First-principles data

intermetallic MgZrCo2Ni2 (P-4m2), superlattice, 2/2 stacking / rVV10 / DOS near EF (about ±0.4 eV): 1.001 states/eV per atom / spin polarization near the Fermi level: -27.33 % / maximum atom-resolved spin moment: 0.900 μB / E_MAE (easy axis > 0): -0.042 meV/atom / MAE density (easy axis if positive): -0.501 MJ/m³ / orbital magnetic moment μL of the most magnetic species: 0.064 μB
niobium vanadium carbide (NbVC2) (Pmmn), superlattice, 4/4 stacking / DFT-r2SCAN / DOS near EF (about ±0.4 eV): 0.498 states/eV per atom
intermetallic HfTiInAl (P4mm) / DFT-HSE06 / DOS near EF (about ±0.4 eV): 0.549 states/eV per atom
intermetallic Y2Ir3Ga (R-3m) / DFT-PBEsol / bulk modulus: 179 GPa